DFT results

sX-LDA gives N(i)^× in Al1 Ga1 N1 P1 (space group No. 31) (periodic cell with 32 atoms) a calculated widest gap near the Fermi level of 0.262 eV and a calculated gap between filled and empty levels of 0.262 eV.

r2SCAN+SOC predicts that MgHfZrZn (space group P4mm) has a formation energy of -0.1 eV per atom.

DFT-r2SCAN gives As2 Ga1 In5 Sb4 (space group No. 8) a lattice constant a of 19.46 Å, a lattice constant b of 4.490 Å, a lattice constant c of 8.983 Å, a density of 5.569 g/cm³, a mean distance to the nearest neighbour of 2.675 Å and a β of the conventional cell of 103.3 °.

TASK gives Co4 Ga3 Hf2 (010) (space group No. 12) (film thickness 6.4 Å) (remark: doubtful) a magnetic moment of 0.3 μB per atom.

DFT-PBEsol gives C1 Cr1 Ga1 Nb1 (space group No. 186) a lattice constant a of 3.007 Å, a lattice constant c of 12.79 Å, a density of 7.511 g/cm³, a mean distance to the nearest neighbour of 2.179 Å and a shortest distance between two atoms of 1.962 Å.

OFR2 gives CoPtNi2 (space group I-4m2) a density of states within about 0.4 eV of the Fermi level of 1.202 states/eV per atom, a spin polarisation near the Fermi level of -59.06 % and a largest spin moment on one atom of 1.856 μB.

BLYP gives F6 Ga1 Y1 (001) (space group No. 225) (film thickness 12.2 Å) an electron affinity of 3.0 eV.

DFT-PBEsol predicts that Ag1 Al2 Au2 Mg1 (10-10) (space group No. 164) (film thickness 7.8 Å) has a work function of 4.5 eV.